Computed values

With r2SCAN+rVV10, we obtain for the reaction [C5H14NSi]* + Hf(NMe2)4 → NMe2* + [C5H14NSi]Hf(NMe2)3* (Hf(NMe2)4 = tetrakis(dimethylamido)hafnium) at a full inhibitor layer of (dimethylamino)trimethylsilane (bound by SiMe3(NMe2) → SiC5H14N* + ½ H2; 1.8 per nm²) on bare Pt(111) (1.67 nm² cell) an atoms-in-molecules (AIM) charge of the reacting Pt atom at the transition state of 0.04 e and an atoms-in-molecules (AIM) charge of the reacting Hf atom at the transition state of 2.42 e.